DFT results

Task: estimate the PET-MAD-S 1.6 (machine-learned potential) result for ScHfN2 (R-3m).
Answer: ΔHf -2.14 eV/atom

Q: What does r²SCAN give for In2B2O4SeS (Cm)?
A: The ΔHf is -1.75 eV/atom.

Task: estimate the rVV10 result for In2BiSbSe4Te2 (Cm).
Answer: ΔHf -0.34 eV/atom

Q: What does HSE give for ZrCu2Hg (Fm-3m)?
A: The ΔHf is -0.20 eV/atom.

Q: What does r²SCAN give for NbAu (Cmme)?
A: The ΔHf is -0.15 eV/atom.

Q: What does GGA-PBEsol give for Zr3RhSi3Ge2 (P-62m)?
A: The ΔHf is -0.64 eV/atom.

Q: What does r²SCAN give for BaNiSnGe2 (I4mm)?
A: The ΔHf is -0.43 eV/atom.

Q: What does GGA-PBEsol give for Zn5S3SeTe (R3m)?
A: The ΔHf is -0.67 eV/atom.

Experiment gives Zn2SiO4 (willemite, R-3) a formation enthalpy of -1644 kJ/mol (298 K).
Task: estimate the r2SCAN-L result for Zn2SiO4 (Cmmm).
Answer: ΔHf -1.93 eV/atom

Q: What does HSE give for YAuSi (P6_3mc)?
A: The ΔHf is -0.91 eV/atom.

Task: estimate the r²SCAN result for TiRuAl5 (P4/mmm).
Answer: ΔHf -0.50 eV/atom

Q: What does HSE give for Ir3PtSn8 (Pm-3m)?
A: The ΔHf is -0.44 eV/atom.

Task: estimate the vdW-DF-cx result for Zr6GaSi (P-6m2).
Answer: ΔHf -0.38 eV/atom

Q: What does optB88-vdW give for BaMg2SeS2 (Immm)?
A: The ΔHf is -1.76 eV/atom.

Q: What does r²SCAN give for Ba4CuZn (P4/mmm)?
A: The ΔHf is -0.05 eV/atom.

Task: estimate the GGA-PBEsol result for V2PtC (R3m).
Answer: ΔHf -0.61 eV/atom